Simulation summary

DD-PBE0 on HSE06 geometries run on monoclinic hafnium oxide (P21/c, monoclinic), niobium–vacancy complex (Nb(Hf)–V(O)), charge -1, spin 1, on the O site with 4 Hf at a mean 2.20 Å, about C1 symmetry, nucleus: Nb with 6 O at 2.12 to 2.26 Å, part of the defect and with the most spin (remark: transition-metal guests' couplings missed their lab check; the orbital term is left out, and may be large) finished: anisotropic hyperfine constant b of ⁹³Nb (A∥ = a + 2b) = 24.4 MHz